crystal; symmetry; system; method; remark; result
SnCd2O4; C2/m, monoclinic; -; DFT (PBEsol); -; "transverse speed of sound in a polycrystal 2.099 km/s; elastic Debye temperature 295.1 K"
GeSSe; P21/c, monoclinic; -; HSE06+D3; -; volume 27.8 Å³ per atom
LuLi2KSb2(11-20) surface; P-3m1, trigonal; 6.9 Å film; HSEsol; -; calculated smallest direct gap 1.504 eV
AlTi4Sb; C2/m, monoclinic; -; DFT (PBEsol); -; volume 16.9 Å³ per atom
Ca2Pd3; -; (110) film, about 9 Å thick, with Ba for the outermost Ca; HSE06 hybrid DFT; -; work function 2.52 eV
In5P2AsSb2(100) surface; Imm2, orthorhombic; 6.5 Å film; HISS; -; electron affinity 4.36 eV
NaBTiO4; I-4; Zn substituting for B, 1 in 5; RS-DDH; doubtful: the k-mesh, or the interpolation on it, may be too coarse; "calculated widest gap near the Fermi level 6.020 eV; calculated gap between filled and empty levels 0.000 eV"
ZrGeO4; C2/c, monoclinic; Mn atom occupying a Zr lattice site, 1 in 4; DFT (PBEsol); doubtful: it relaxed to a cell whose proportions differ from the given one's by over 8%; "net spin moment of the cell 3 μB; largest spin moment on one atom 2.822 μB"
InAgZr2; P4/mmm, tetragonal; Cu atom occupying an Ag lattice site, 1 in 8; r2SCAN meta-GGA; -; density of states within about 0.4 eV of the Fermi level 0.761 states/eV per atom
CuCo3Ru(11-20) surface; R3m, rhombohedral; 7.6 Å film; BEEF-vdW; doubtful: it includes the strain energy of another functional's geometry; surface energy 2.19 J/m²
Bi2Li3Na2Cs; P3m1, trigonal; -; DFT-LDA; -; calculated band gap 0.00 eV
Na2KCsTe2(10-10) surface; P-3m1, trigonal; 13.9 Å film; MS-PBEl; doubtful: it includes the strain energy of another functional's geometry; surface energy 0.46 J/m²
InAuLa(110) surface; Pnma, orthorhombic; 8.1 Å film; r2SCAN+SOC; -; density of states within about 0.2 eV of the Fermi level 0.543 states/eV per atom
Ge3C2(110) surface; Imm2, orthorhombic; 11.4 Å film; DFT (PBEsol); -; electron affinity 4.43 eV
CrSeI; P21/m, monoclinic; isolated sheet, 1 layer; TM; -; net magnetic moment 1.00 μB per atom
Y4NiPd2PtAs4; Pm; -; r2SCAN-L; doubtful: it includes the strain energy of another functional's geometry; energy of mixing from Y2NiPdAs2 and Y2PdPtAs2 in the Pmc21 structure 6.521 meV/atom
CdNa6Ge2; C2/m, monoclinic; In atom occupying a Cd lattice site, 1 in 4; r2SCAN+SOC; doubtful: it includes the strain energy of another functional's geometry; substitution energy 0.16 eV
ZrSnPtS6; P3m1; Ta substituting for Zr, 1 in 4; rVV10; doubtful; "net spin moment of the cell 0.103 μB; largest spin moment on one atom 0.029 μB"
GaCuV2(010) surface; P21/m, monoclinic; 6.2 Å film; r2SCAN+rVV10; -; surface energy 2.39 J/m²
NbCrN; P4/nmm; -; OFR2; -; density of states within about 0.4 eV of the Fermi level 0.386 states/eV per atom
GaMg2; P63/mmc, hexagonal; Li atom occupying a Mg lattice site, 1 in 36; MS0; -; density of states within about 0.4 eV of the Fermi level 0.401 states/eV per atom
InRhLa4; C2/c, monoclinic; Al atom occupying an In lattice site, 1 in 4; HSE06 hybrid DFT; -; substitution energy 0.48 eV
Ru3Sr6O14; P3, trigonal; Ir atom occupying a Ru lattice site (site 2 of 3), 1 in 6; r2SCAN meta-GGA; not the ground state; "lattice constant a 8.919 Å; lattice constant c 5.159 Å; mean distance from the doped site to its 4 nearest neighbours 1.860 Å; change in volume per atom 0.020 %"
PbZnF6(11-20) surface; R-3, rhombohedral; 13.1 Å film; DFT (PBEsol); -; ionization potential 9.25 eV